Computed values

Q: What does rev-vdW-DF2 give for the reaction WH2Cp2* + H* → WH2(Cp)* + CpH* on W(110) (remark: the saddle is only one stage's, and another may be higher; the barrier may be far too high, as the path may not begin at the reactant's lowest pose; DFT didn't follow the whole path)?
A: The W-C distance in the transition state (breaking bond) is 3.06 Å, the C-H distance in the transition state (forming bond) is 1.10 Å, the magnitude of the transition state's imaginary frequency (rigid slab) is 49 cm-1, the net Bader charge on the adsorbate in the transition state is -1.35 e and the zero-point correction to the forward barrier is 0.12 eV.